Computed values

An ordered monolayer of the carboxylic acid C12H25NO2 (R-COOH → RCOO* + ½ H2, R = 11-aminoundecyl) on bare Cu(111) (5.21 molecules per nm², 2 per cell) was studied in optB88-vdW on rev-vdW-DF2 geometries (remark: not checked against measurements), where its per-molecule reaction energy ΔEr (from the uncoated surface and gaseous reactant, ΔEr < 0 favorable) equals -2.04 eV.